S(O)<sub>2</sub>(OH)(OOH) + SiH(SiH<sub>3</sub>)<sub>2</sub>(OSiH<sub>3</sub>) → H<sub>2</sub>SO<sub>4</sub> + Si(OH)(SiH<sub>3</sub>)<sub>2</sub>(OSiH<sub>3</sub>) (in water), undissociated species, c = 1 mol/L, pure H2O as implicit solvent only; LC-ωPBE-D3(BJ)/SMD//B3LYP-D4 (remark: checked against only a few measurements); Gibbs free energy of reaction at 25 °C -456.7 kJ mol⁻¹
amorphous HfO2 with 6.7 F per nm², C atom (bonded to 3 H and C) of intact adsorbed EtSH, coverage 0.84 per nm²; HSE06 ΔSCF on r2SCAN+rVV10 geometries (remark: its lab check passed, but had no case like this; one small patch, and a learned potential made the glass; the surface is metastable, as it has a lower form); BE(C 1s) relative to E<sub>vac</sub> of the surface prior to adsorption (single-line experimental calibration) 290.64 eV
transition state in the aqueous cleavage of the Si-H bond of SiH(GeH3)2-H (a cluster model of SiGe) by acid hydrolysis with H3O⁺, 3 further explicit waters, etchant at 1 mol/L, direct path with no adduct; at this point: Si-O forms, Si-H breaks and 3 H transfers; ωB97M-V/SMD//B3LYP-D4; Si(central)–H(leaving) Wiberg index 0.39; net atomic charge of the silicon centre from intrinsic atomic orbitals 0.51 e; leaving-hydrogen IAO charge -0.19 e; bond order (Wiberg) of the nascent Si–O bond 0.33
ordered Hf<sub>0.5</sub>Zr<sub>0.5</sub>O<sub>2</sub> (Pc), silicon–aluminum defect pair (Si<sub>Hf</sub>–Al<sub>Hf</sub>), polar orthorhombic phase, Hf and Zr in alternate (001) planes, charge -1, C1 symmetry, local vibrational mode: the highest of 3; r²SCAN; fractional contribution to the kinetic energy of the mode from one oxygen atom located 1.64 Å from the defect silicon 0.41; fractional contribution of the defect's silicon atom to the kinetic energy of the mode 0.36; fractional contribution to the kinetic energy of the mode from one oxygen atom located 1.65 Å from the defect silicon 0.16; fractional contribution to the kinetic energy of the mode from one oxygen atom located 1.68 Å from the defect silicon 0.02
hydrogen interstitial defect in a-In-Sn-O, In/Sn = 9/1; HSE06 (relaxed in HSE06) + transition-state theory with r2SCAN prefactors (remark: a learned potential made the glass; the activation energy is too high, to judge by measurements on In-Ga-Zn oxides); σ<sub>Ea</sub> of the defect diffusion coefficient over samples, charge +1, 100 to 400 °C 0.18 eV
In vacancy near the heterointerface of In<sub>0.5</sub>Ga<sub>0.5</sub>As grown pseudomorphically on InP(001), 2.2 Å deep in In<sub>0.5</sub>Ga<sub>0.5</sub>As, measured from interface 1, 4-fold coordinated by As; HISS (remark: one site in one model; a nearby site is lower; a lower state of another sort isn't counted; the defect moves or rebonds away from this site; the same calculation in HSE06 missed its lab check); E(+1/-3) − E<sub>V</sub>, with E<sub>V</sub> of In<sub>0.5</sub>Ga<sub>0.5</sub>As 0.71 eV
Ta5N6 (P63/mcm), F migration by the interstitial mechanism, in the fastest direction, along [001], under 1 bar of F2, as if the solution stayed dilute and no compound formed; r2SCAN+rVV10 + harmonic transition-state theory on rescaled r2SCAN geometries and vibrations (remark: not checked against measurements; the real crystal is probably full of vacancies, unlike this ideal one; one saddle of the network is mostly a move of host atoms, with an assumed prefactor; beyond the dilute limit, so only a formal value); log₁₀ of the permeability Φ (atoms m⁻¹ s⁻¹) at 100 °C -11.4; log₁₀ of the permeability Φ (atoms m⁻¹ s⁻¹) at 400 °C 1.4
cubic trimolybdenum silicide (Pm-3n), Os<sub>i</sub> diffusion; r²SCAN; q<sub>Bader</sub>(Os) at the transition state -1.62 e; m_Os at the TS 0 μ_B; relaxation volume at the saddle point 26.0 Å^3; shortest Os-Si interatomic distance at the saddle point 2.11 Å; shortest Os-Mo interatomic distance at the saddle point 2.44 Å
hydrogenated amorphous silicon-carbon alloy (a-SiC:H) with 42 at.% H (model composition Si<sub>40</sub>C<sub>44</sub>H<sub>60</sub>), one HCl molecule, at one cell's bottleneck, in a ring of 9 Si and 9 C atoms, centred 1.63 Å from the nearest atom of the undisturbed glass, closest contact H to H 1.46 Å; r2SCAN on r2SCAN+rVV10 geometries (remark: not checked against measurements; the glass is a bond-switching model; for the intact gas, which may also react with the glass); overall permeation barrier along the optimal minimum-energy path (MEP) through the glass, referenced to the isolated gas species 2.44 eV; diffusion barrier (highest point on the lowest-barrier path through the glass, relative to the lowest-energy site) 2.69 eV
reaction AlH3(N(CH3)3)* → AlH3* + N(CH3)3* on Al-terminated RuAl(100) precovered with 2.5 (EtCp) per nm², in-plane cell area 1.61 nm²; optB88-vdW//rev-vdW-DF2 (remark: the same calculation in rev-vdW-DF2 missed its lab check on clean surfaces' barriers; the barrier may be too high, as the path starts above the reactants' lowest state; the layer rearranges into a higher form than its reference, and a lower one may exist; the search may have missed a lower arrangement of the layer; any barrier to entering the layer is left out; only an estimate, as no saddle converged); transition-state level on the energy profile, with the gas-phase reactant as zero -0.90 eV
bare zinc-blende ZnS(110), N atom (bonded to 2 H and C, and to Zn of the surface; donating an H bond to S) of intact adsorbed aniline, coverage = 0.82/nm2; PBEsol ΔSCF on r2SCAN+rVV10 geometries (remark: its lab check passed, but had no case like this); BE(N 1s) relative to E<sub>vac</sub> of the surface prior to adsorption (single-line experimental calibration) 405.60 eV
reaction Al(iPr-amd)(CH3)* → Al(CH3)* + iPr-amd* on Co(0001), iPr-amd: N,N'-diisopropylacetamidinate; optB88-vdW//rev-vdW-DF2 (remark: this method puts whole depositions too far uphill); reaction energy E<sub>rxn</sub>, non-interacting separate adsorbates 0.31 eV
antiparallel bilayer of H-WTe2 on PtS2 in AbC BaB stacking, atomic planes listed from the bottom, A/B/C for anions, layers strained to share one in-plane unit cell; optB86b-vdW (remark: not checked against measurements); valence-band maximum (VBM) vs. vacuum above the slab -4.870 eV; energy of the conduction band bottom with the top-side vacuum level set to zero -4.444 eV
a single Pt adatom on W(211); transition-state theory on r2SCAN+rVV10 with PBEsol's prefactor (remark: this method missed its lab check on barriers; the program warned about an electronic state; the slab's magnetism may be an artefact); Γ<sub>hop</sub> per path in the easiest direction at 25 °C 17000 s⁻¹; Γ<sub>hop</sub> per path in the easiest direction at 100 °C 630000 s⁻¹; Γ<sub>hop</sub> per path in the easiest direction at 250 °C 4e+07 s⁻¹; Γ<sub>hop</sub> per path in the easiest direction at 400 °C 3.9e+08 s⁻¹
cubic silicon (Fd-3m), positive (interstitial-type) Frank partial with an Li interstitial, Burgers vector 1/3⟨111⟩, line along ⟨110⟩, fault plane (111), core structure: 5/7 ring, with every atom fourfold, one defect per 15.4 Å of line; HSE06 on r2SCAN geometries (remark: the same calculation in r2SCAN missed its lab check); binding energy to the dislocation (positive = attractive) at a Fermi level 0.19 eV above the VBM 0.29 eV; binding energy to the dislocation (positive = attractive) at a Fermi level 0.8 eV above the VBM 0.29 eV
hexagonal molybdenum phosphide (P-6m2), freestanding 1.91-nm-diameter nanowire oriented along the [2-1-10] direction, 64 atoms per unit cell, composition Mo<sub>32</sub>P<sub>32</sub>; PBEsol on rescaled r2SCAN geometries (remark: not checked against measurements); energy per atom relative to the bulk crystal at 0 K 0.484 eV atom⁻¹; excess energy normalized by the nominal surface area at 0 K 2.60 J m-2
cubic platinum dialuminide (Fm-3m), fluorite structure, [111] tension at a constant hydrostatic pressure of 8 GPa, other stress components relaxed, stress and strain relative to the hydrostatic state; r²SCAN (remark: past the first instability in r2SCAN); lateral strain normal to both the tensile axis and [1-10] at 10% elongation -3.7 %; lateral strain normal to both the tensile axis and [1-10] at 12.5% elongation -4.6 %; lateral strain normal to both the tensile axis and [1-10] at 15% elongation -5.5 %; lateral strain normal to both the tensile axis and [1-10] at 17.5% elongation -6.3 %; lateral strain normal to both the tensile axis and [1-10] at 18.8% elongation -6.7 %; lateral strain normal to both the tensile axis and [1-10] at 20% elongation -7.2 %
monoclinic zirconium dioxide (P2<sub>1</sub>/c), manganese-on-zirconium substitution, spin magnetic moments of 4 and 3 μB in charge states +1 and 0, respectively; HISS (remark: the spin is unsure; the host also self-traps holes; such values missed their lab check); vertical optical ionization energy, hole to the valence band, initial charge state +1 2.53 eV
bare AlN(10-10), ordered monolayer of the sulfonic acid C10H5F17O3S (R-SO3H → RSO3* + H*, R = 1H,1H,2H,2H-perfluorodecyl, H* on a surface anion), 2.16 molecules per nm², 1 per cell; BEEF-vdW on rev-vdW-DF2 geometries (remark: not checked against measurements); SAM formation energy per molecule vs the unfunctionalized surface and gas-phase precursor (negative if exothermic) -5.30 eV
cubic iridium (Fm-3m), (111) cleavage with Be replacing Ir atoms at the fracture plane, Be coverage 3.91 atoms nm⁻² or 1 per 4 primitive 1×1 cells, no net cell charge, cleavage through a 2.22 Å interlayer gap; r²SCAN; unrelaxed cleavage energy at full separation 5.287 J m-2
amorphous In-Ga oxide (In:Ga = 1:2), O atom (bonded to 1 In and 2 Ga at 1.88 to 2.26 Å), defect-free, quenched sample 7; r²SCAN (remark: such values missed their lab check; a learned potential made the glass; the sign means little, as η is near 1); ¹⁷O C_Q -4.34 MHz; η (EFG) 0.90
threefold-coordinated Si atom with one dangling bond and three Si neighbours, near the interface between HfSiO<sub>4</sub> and Si(001), 0.6 Å into the Si from interface 1, the upper (001) face of Si against HfSiO4, total charge +1, reaction: Si-H → bare Si + H in a nearby bond; r²SCAN (remark: one path at one site in one model; the same calculation in HSE06 missed its lab check); energy of the transition state relative to the final state 0.88 eV
pristine (010) surface of β-Ga<sub>2</sub>O<sub>3</sub>, ordered monolayer of the phosphonic acid C12H27O3P (R-PO(OH)2 → RPO3H* + H*, R = dodecyl, H* on a surface anion), 3-molecule cell, 4.37 molecules/nm²; BEEF-vdW on rev-vdW-DF2 geometries (remark: not checked against measurements; the uncoated surface has a lower, rebuilt form; protons moved, so the layer isn't quite the equation's product); SAM formation energy per molecule vs the unfunctionalized surface and gas-phase precursor (negative if exothermic) -3.42 eV
trigonal tungsten semicarbide (P-31m), V solute, element-rich limits at μ<sub>i</sub> = μ<sub>i</sub>(pure element) or where a vacancy formation energy reaches zero, other compounds neglected; RPBE on r2SCAN geometries (remark: not checked against measurements); W-rich equilibrium activation enthalpy of interstitial diffusion, with its most stable site as the zero of energy 6.15 eV; C-rich equilibrium activation enthalpy of interstitial diffusion, with its most stable site as the zero of energy 6.20 eV
a C dangling bond (backed by three Si) near the interface of SiO2 on the polar faces of 4H-SiC (model 3), 0.8 Å into the 4H-SiC from interface 2, the C face, (000-1), of 4H-SiC against SiO2, total charge 0, reaction: C• + H2 → C-H + H; LC-ωPBE (remark: one path at one site in one model; the same calculation in HSE06 missed its lab check); relative energy of the transition state (zero: separated neutral dangling bond and H<sub>2</sub> gas molecule) 0.53 eV; final-state energy relative to the isolated neutral dangling bond and gas-phase H<sub>2</sub> 0.09 eV; total-energy change from separated reactants to separated products -0.06 eV
Si-Si bond oxidation by CH3CO3H with HF in aqueous solution, Si(SiH<sub>3</sub>)<sub>2</sub>F-SiH<sub>3</sub> cluster model of silicon, +3 explicit H2O, [preassociated etchant] = 1 M, stepwise oxidation; ωB97M-V/C-PCM//B3LYP-D4 (remark: this method missed its lab check); effective activation Gibbs energy at 25 °C (maximum rise above the lowest preceding minimum, reactants included) 99.7 kJ mol⁻¹; log10 of the pseudo-first-order Eyring rate constant per bond in s⁻¹ at 25 °C and 1 mol/L preassociated etchant -4.7
a-InGaZnO<sub>4</sub> with 6.9 surface OH sites per nm², band of the skeletal bend at N bonded to two C and Si (mixed with the skeletal bend at Si bonded to two C, N and O; one mode per cell) at the reacting site before the step O-H* + O-SiMe2(NMe2)* → (O)2SiMe2* + HNMe2 (earlier: SiMe2(NMe2)2 binds at O-H and loses NMe2 as HNMe2), in-plane cell area of 1.2 nm²; r2SCAN+rVV10 (remark: one small patch, and a learned potential made the glass); participation of the named motion in the band 31 %
hexagonal molybdenum monocarbide (P-6m2), Mg<sub>i</sub> diffusion; PBEsol on r2SCAN geometries (remark: not checked against measurements); migration barrier within the (001) plane 1.26 eV; upper bound on the barrier to 3D long-range migration, E<sub>m</sub> 3.77 eV; transition-state solution energy of Mg, highest saddle, vs. elemental bulk Mg 9.40 eV
zinc-blende CdTe (F-43m), interstitial P; HSE06 (remark: a lower state may be missing; spin-orbit coupling matters here, and is left out; a charge may not be stable; this method missed its lab check); E(3+/+) - E<sub>VBM</sub> 0.00 eV; E<sub>CBM</sub> - E(3+/+) 1.57 eV; E(+/0) - E<sub>VBM</sub> 0.91 eV; E<sub>CBM</sub> - E(+/0) 0.66 eV; E(0/-) - E<sub>VBM</sub> 1.10 eV; E<sub>CBM</sub> - E(0/-) 0.48 eV
Al2O3, recoiling Al atom, corundum structure, bonded to 6 O, 190-atom cell at 0 K, kicked about 3° off [000-1], 61° from pointing at a bonded neighbour, on a line that passes 0.2 Å from the Al atom 3.8 Å ahead, one trajectory after a recoil of 15.7 eV; r2SCAN molecular dynamics; displacement of the primary knock-on atom from its lattice site at 3.19 fs 0.33 Å; displacement of the primary knock-on atom from its lattice site at 5.31 fs 0.55 Å; displacement of the primary knock-on atom from its lattice site at 7.48 fs 0.76 Å; displacement of the primary knock-on atom from its lattice site at 10.9 fs 1.07 Å; displacement of the primary knock-on atom from its lattice site at 15.78 fs 1.50 Å; displacement of the primary knock-on atom from its lattice site at 23.73 fs 2.09 Å
GaN(0001), with three Cl for every four top Ga atoms, reaction Ga(acnac)* + Cl* + Hacnac(g) → Ga(acnac)2* + HCl(g) (acnac = 4-iminopent-2-en-2-olate) at a top Ga atom (originally bonded to 3 N and 2 Cl), 1.05 nm² cell; r2SCAN+rVV10 (remark: not checked against measurements; a state is an ion pair, not a neutral adsorbed molecule; a state may be metastable; crowded by its periodic images; the polar slab has an unscreened field); reaction energy of the ligand's uptake 2.52 eV
Hf(C<sub>9</sub>H<sub>6</sub>NO)(OH)<sub>5</sub>²⁻ ion in water solution, pentagonal bipyramidal, singlet, ligand bound by 1 phenolic O and 1 ring N; ligand, in any protonation state: 8-hydroxyquinolinate; B3LYP-D4/C-PCM with no outer waters; highest ν<sub>harm</sub> 3833 cm⁻¹